Crystal, Space group, System, Method, Remark, Result
Mg2Pd, #227, r²SCAN geometry, HSE06 hybrid DFT, -, "product of bulk resistivity and electron mean free path, ρ₀λ, for constant mean free path 16.7 ×10⁻¹⁶ Ω m²"
tetragonal molybdenum monoboride, -, -, LAK, not checked against measurements, ρλ along the a axis at constant λ 9.18 ×10⁻¹⁶ Ω m²; c-axis ρ₀λ figure of merit in the constant-mean-free-path approximation 14.1 ×10⁻¹⁶ Ω m²; orientation-averaged ρ₀λ figure of merit in the constant-mean-free-path approximation 10.4 ×10⁻¹⁶ Ω m²
Ni3Sn4, #12, -, r2SCAN meta-GGA, not checked against measurements, "(ρλ)_xx along a, constant mean free path 20.5 ×10⁻¹⁶ Ω m²; (ρλ)_yy along b, constant mean free path 10.4 ×10⁻¹⁶ Ω m²; (ρλ)_zz, constant mean free path 17.1 ×10⁻¹⁶ Ω m²; ρ·λ figure of merit, xz component (constant mean free path) 4.87 ×10⁻¹⁶ Ω m²; orientation-averaged ρ₀λ figure of merit in the constant-mean-free-path approximation 14.2 ×10⁻¹⁶ Ω m²"